DFT results

| formula | space group | system | method | distance between the Ga-N neighbours that the load stretches most (at 0% tensile strain) [Å] | distance between the Ga-N neighbours that the load stretches most (at 1% tensile strain) [Å] | distance between the Ga-N neighbours that the load stretches most (at 2.5% tensile strain) [Å] | distance between the Ga-N neighbours that the load stretches most (at 5% tensile strain) [Å] | distance between the Ga-N neighbours that the load stretches most (at 7.5% tensile strain) [Å] | distance between the Ga-N neighbours that the load stretches most (at 10% tensile strain) [Å] |
|---|---|---|---|---|---|---|---|---|---|
| GaN | P63mc | wurtzite structure, in tension along [10-11], other stresses relaxed | r²SCAN | 1.949 | 1.955 | 1.967 | 1.990 | 2.017 | 2.052 |